[HSE06+D3] BiSb3S2Se2Te2 (Pm): average Sb nearest-neighbor distance = 2.646 Å, average Bi nearest-neighbor distance = 2.701 Å